| Crystal | Symmetry | System | Theory | Remark | Result |
|---|---|---|---|---|---|
| C6H8N2 | P21/c | - | TASK | - | hole mass (harmonic mean over directions) 1.877 m_e |
| InSnSb | F-43m | - | DFT (PBEsol) | - | theoretical band gap 0.00 eV |
| Li2InAlS2TeSe | P1 | - | DFT (PBEsol) | - | volume 24.0 Å³ per atom |
| lead cadmium tin telluride (PbCd2SnTe4) | Pmmm | - | mBEEF | - | volume 30.4 Å³ per atom |
| Ga7N2As3Sb2 | R3m | at p = 1 GPa | PET-OMAD-S (machine-learned potential) | - | volume 20.5 Å³ per atom |
| Hf3VN | Pm-3m | - | PET-OMat-S (machine-learned potential) | - | volume 17.0 Å³ per atom |
| ordered CdS0.5Se0.5 | R-3m | +4.5% shear, axes [1-100] and [11-20] | DFT (PBEsol) | - | theoretical band gap 0.00 eV |
| Co-Pt-Ni compound Co3PtNi2 | P2/m | - | DFT (PBEsol) | - | volume 11.4 Å³ per atom |
| Sn4HgSeTe4 | I4mm | +4.5% shear, axes [110] and [001] | DFT (r2SCAN) | - | density of states within about 0.2 eV of the Fermi level 0.256 states/eV per atom; energy relative to the unstrained cell -2.617 meV/atom; shear stress 0.148 GPa |
| Ca-Co-Ni-Ga compound CaCoNi2Ga4 | R-3m | - | DFT (r2SCAN) | - | energy of formation -0.38 eV per atom |
| C14H12N2S4 | P-1 | - | rVV10 | doubtful | mean electron mass 1.33 electron masses |
| Fe-Ir compound Fe3Ir8 | C2/m | - | MACE-MPA-0 (machine-learned potential) | - | volume 13.9 Å³ per atom |
| Au5Zn4Ge | P4/mmm | at 8 GPa | HISS | - | volume 15.3 Å³ per atom |
| KInSe2 | R-3m | - | DFT (PBEsol) | - | hole mass (harmonic mean over directions) 0.532 m_e; shear modulus (Hill average) 20.91 GPa; Young's modulus (Hill average) 53.33 GPa; elastic constant C11 71.58 GPa; elastic constant C12 29.91 GPa |
| ordered In0.5Ga0.5Te0.5S0.5 | R3m | ordered, space group Cm, 100% unlike pairs | rev-vdW-DF2 | - | mean electron mass 0.12 electron masses |
| CClN | R3m | - | r²SCAN+D3(BJ) | - | bulk modulus 10 GPa |
| Hf-In compound Hf7In | Cmmm | at p = 3 GPa | DFT (r2SCAN) | - | lattice constant a 6.378 Å; lattice constant b 12.59 Å; lattice constant c 4.274 Å; density 13.20 g/cm³; mean distance to the nearest neighbour 3.087 Å; mean distance from the Hf site to its first shell of neighbours 3.266 Å |
| Tl2RuCl2Br4 | C2/m | - | DFT (PBEsol) | - | net moment 0.22 μB per atom |
| Cs2SeI6 | Fm-3m | - | N12 | doubtful | mean electronic relative permittivity 5.517; long-wavelength refractive index (mean over directions) 2.349 |
| Rh7Ag | Fm-3m | - | BEEF-vdW | - | density of states within about 0.2 eV of the Fermi level 1.701 states/eV per atom |
| barium cadmium hydride (Ba2CdH6) | I4/mmm | - | WC | - | energy of formation -0.50 eV per atom |
| Fe4PtNi | Cmmm | +0.8% biaxial strain in the (001) plane | DFT (r2SCAN) | - | net moment 2.05 μB per atom |
| gallium scandium nitride (GaSc2N3) | Imm2 | - | DFT (PBEsol) | - | onset of strong absorption (10 per μm) 3.353 eV; reflectance at 589 nm 23.09 %; refractive index at 589 nm 2.850; extinction coefficient at 589 nm 0.000; refractive index at 193 nm 1.794; extinction coefficient at 193 nm 2.230 |
| ordered Ba0.5Sr0.5PtSi | P-6m2 | - | PET-OMAD-S (machine-learned potential) | - | volume 23.7 Å³ per atom |
| In3Al2As4Sb | R3m | - | r²SCAN+D3(BJ) | - | hole mass (harmonic mean over directions) 0.132 m_e |
| TlAu2PO4 | I-42m | - | hybrid DFT (HSE06) | - | theoretical smallest direct gap 2.077 eV; median energy of the optical transitions 7.324 eV |
| Ti-Co-Al compound TiCo5Al4 | P4/mmm | - | TM | doubtful | reflectance at 589 nm 47.51 %; refractive index at 589 nm 3.381; extinction coefficient at 589 nm 2.563; refractive index at 193 nm 1.952; extinction coefficient at 193 nm 2.324 |
| Ti-Ag compound Ti2Ag3 | I4/mmm | - | PET-OMat-S (machine-learned potential) | - | elastic constant C11 102.5 GPa; elastic constant C12 117.9 GPa; elastic constant C13 94.72 GPa; elastic constant C33 141.1 GPa; elastic constant C44 58.93 GPa |
| CsRb3Cd4O2Te4 | P1 | - | DFT (r2SCAN) | - | hole mass (harmonic mean over directions) 0.548 m_e |
| CrNi6Ge | P4/mmm | - | MS0 | - | density of states within about 0.2 eV of the Fermi level 0.788 states/eV per atom; spin polarisation near the Fermi level 8.28 %; largest spin moment on one atom 2.414 μB |
| orthorhombic Ba2In2O5 | - | uniaxial strain ∥ [010]: +2%, transverse dimensions constant | DFT (PBEsol) | - | energy relative to the unstrained cell 2.712 meV/atom; uniaxial stress, positive in tension 2.885 GPa |
| Ni12AlSi3 | P4/mmm | - | DFT-LDA | - | density of states within about 0.4 eV of the Fermi level 0.803 states/eV per atom |